| Crystal | Case | Theory | Remark | (0/-1) charge transition level above the a-InGaZnO4 VBM [eV] |
|---|---|---|---|---|
| nitrogen on the oxygen site near the interface of a-SiO2 on a-InGaZnO4 | within non-crystalline InGaZnO4, 3.0 Å from interface no. 1 | TASK | one site in one model; a metastable level in HSE06; the glass itself may hold the carrier; the same calculation in HSE06 missed its lab check | 0.94 |